Simulation summary

According to r²SCAN, TiPd$_{4}$Zn$_{5}$ (P4/mmm) has a resistivity × MFP, worst axis of 50.8 ×10⁻¹⁶ Ω m².
At the r²SCAN level, Sr$_{3}$Au$_{4}$P$_{2}$ (C2/m) shows a resistivity × MFP, worst axis of 870 ×10⁻¹⁶ Ω m².
According to r²SCAN, SrCu$_{3}$S$_{3}$ (R-3) has a resistivity × MFP, worst axis of 83.3 ×10⁻¹⁶ Ω m².
According to r²SCAN, FeIr5Al4 (P4/mmm) has a resistivity × MFP, worst axis of 55.2 ×10⁻¹⁶ Ω m² and a degree of spin polarization of the current of 20 %.
According to r²SCAN, SrGa (P-1) has a resistivity × MFP, worst axis of 41.3 ×10⁻¹⁶ Ω m².
According to r²SCAN, LaRuSn (C2/m) has a resistivity × MFP, worst axis of 46.3 ×10⁻¹⁶ Ω m².
According to r²SCAN, NbSnSb (Fmmm) has a resistivity × MFP, worst axis of 35.0 ×10⁻¹⁶ Ω m².
At the r2SCAN+rVV10 level, La$_{5}$Si$_{2}$As$_{2}$ (Cmce) shows a resistivity × MFP, worst axis of 44.0 ×10⁻¹⁶ Ω m² and a degree of spin polarization of the current of 40 %.
According to r²SCAN, Sc2Fe (I4/mmm) has a resistivity × MFP, worst axis of 85.2 ×10⁻¹⁶ Ω m².
At the r²SCAN level, Tb$_{2}$OsB$_{6}$ (Pbam) shows a resistivity × MFP, worst axis of 125 ×10⁻¹⁶ Ω m².
At the r²SCAN level, SrAg$_{2}$AlSi (Imm2) shows a resistivity × MFP, worst axis of 18.5 ×10⁻¹⁶ Ω m².
According to r²SCAN, Ba2HfS6Ta (#166) has a resistivity × MFP, worst axis of 913 ×10⁻¹⁶ Ω m².
According to r²SCAN, Sc$_{3}$Co$_{3}$Zn$_{8}$ (Immm) has a resistivity × MFP, worst axis of 22.8 ×10⁻¹⁶ Ω m² and a degree of spin polarization of the current of 48 %.
At the r²SCAN level, Fe4Pd5 (P63/mcm) shows a resistivity × MFP, worst axis of 16.7 ×10⁻¹⁶ Ω m² and a degree of spin polarization of the current of 62 %.
At the r²SCAN level, La$_{5}$Cu$_{19}$P$_{12}$ (P-62m) shows a resistivity × MFP, worst axis of 64.5 ×10⁻¹⁶ Ω m².
According to r²SCAN, Pr$_{12}$Re$_{5}$C$_{15}$ (P-62m) has a resistivity × MFP, worst axis of 113 ×10⁻¹⁶ Ω m².